First-principles data

With PBEsol, we obtain for Hg3SeTe2 (space group Cm, No. 8) (Cm configuration) an E − E(Cc ordering) of 3.899 meV/atom.
Calculations on HgZn2Te3 (space group Cm) (Imm2 order) with sX-LDA (remark: doubtful: it includes the strain energy of another functional's geometry) yield an E − E(Cc ordering) of 0.793 meV/atom.
With BLYP, we obtain for Ta3WAs4 (space group P-1, No. 2) (remark: doubtful: it includes the strain energy of another functional's geometry) an E − E(Cc ordering) of 4.045 meV/atom.
With LDA, we obtain for MgHg2S3 (space group Cm, No. 8) (Imm2 configuration) (remark: doubtful: it includes the strain energy of another functional's geometry) an E − E(Cc ordering) of -0.278 meV/atom.